SnMoO2 in C2/m was studied in DFT (r2SCAN), where its average volume per atom equals 14.7 Å³/atom. Ca24AuHf3O32 in P4/mmm was studied in DFT (r2SCAN), where its average volume per atom equals 14.4 Å³/atom. Within DFT (r2SCAN), oxygen in an interstitial position in Sc2(CN2)3 in R-3c is found to have a binding energy (BE) of one additional O atom of -0.53 eV, a volume change on inserting one O atom of 4.1 Å³ and a change in the cell's net magnetic moment due to a single oxygen interstitial of 0.00 μ_B. Within vdW-DF-cx, Ta2CSe2 in P3m1 is found to have a density of 10.48 g/cm³, an energy relative to the most stable decomposition products of -90 meV per atom and a Fermi-level density of states of 0.02 per eV per atom. Within DFT (r2SCAN), the (1 0 0) LaMg2Ni surface in Cmcm (no spin) is found to have a workfunction of 3.15 eV. The (0001) surface of tetradymite (Bi2Te2S) in R-3m was studied in HSE06, as a correction to r²SCAN+rVV10, where its HSE06 depth of the valence band maximum below the vacuum level equals 5.19 eV and its HSE06 electron affinity equals 4.56 eV. Within DFT (r2SCAN), the (10-10) Nb5Ga4 surface in P63/mcm is found to have a surface energy γ of 2.03 J/m^2. Within r²SCAN+rVV10, Ta2W2O11 in R-3m is found to have a calculated energy band gap of 3.36 eV. Within the study of adsorption in HSE06 (starting from r²SCAN's structures), the (2 1 0) TiNiGe surface in Pnma is found to have a HSE06 adsorption energy of O of -0.94 eV, a HSE06 adsorption energy of N of -0.94 eV and a difference in adsorption energies (N minus O) at the HSE06 level of 0.001 eV. Within DFT (r2SCAN), the (11-20) GdCo3Ga2 surface in P6/mmm is found to have a surface energy γ of 1.65 J/m^2. Within DFT (r2SCAN), the (10-10) surface of RhCu2 in P-3m1 is found to have a surface energy γ of 2.00 J/m^2. Within r²SCAN+rVV10, HfTiO4 in P21212 is found to have a calculated energy band gap of 3.13 eV. When HfTiO4 (orthorhombic, Pbcn) is measured, the optical gap is 3.42 eV (film, annealed, indirect allowed transition, XPS Hf:Ti 0.38:0.62, optical absorption). Within hybrid DFT (HSE06), Li24Nb7AsO32 in R3m is found to have a calculated energy gap including spin-orbit interaction of 5.52 eV, a density of 3.99 g/cm³ and an energy relative to the most stable decomposition products of 22 meV per atom. NdTm3S6 in P21/m was studied in DFT (r2SCAN), where its G-modulus equals 39 GPa and its elastic modulus (E) equals 102 GPa. pyrochlore Er2Mn2O7 was studied in DFT (r2SCAN), where its density equals 7.78 g/cm³ and its energy relative to the most stable decomposition products equals -86 meV per atom. Within DFT (r2SCAN), the neutral oxygen vacancy in Ba3Ru2O7 in I4/mmm (O-rich) is found to have a formation energy E_f of 3.82 eV. Within DFT (r2SCAN), In2TeSe2 in I41md is found to have a bulk elastic modulus of 17 GPa. Within DFT (r2SCAN), YInS3 in Pnma is found to have an average volume per atom of 22.1 Å³/atom. Within hybrid DFT (HSE06), Ag3MnF7 in P4/mnc is found to have a calculated energy band gap of 2.51 eV. Al3Se4 in R-3m was studied in r²SCAN+rVV10, where its bulk elastic modulus equals 45 GPa. Within DFT (r2SCAN), ThOSe in P4/nmm is found to have a G-modulus of 64 GPa and an elastic modulus (E) of 163 GPa. The (10-10) surface of YRh2 in P63/mmc was studied in r²SCAN+rVV10, where its workfunction equals 3.32 eV. Within DFT (r2SCAN), ScMoO4 in P2/c is found to have a G-modulus of 51 GPa and an elastic modulus (E) of 137 GPa. ZnBe26Se27 in F-43m was studied in DFT (r2SCAN), where its average volume per atom equals 17.4 Å³/atom.